First-principles data

amorphous InGaZnO4 (a-InGaZnO4), O atom (bonded to 1 In and 2 Ga; 3.44 Å from the defect) at an O vacancy holding one H (charge +1; as H on metal; the missing O was bonded to 3 In and 1 Zn; nearest metals Zn at 1.8 Å, In at 2.2 Å, In at 2.3 Å, In at 2.5 Å and Zn at 3.0 Å); LAK on r2SCAN geometries (remark: such values missed their lab check; a learned potential made the glass); nuclear quadrupole coupling constant C_Q of ¹⁷O 4.24 MHz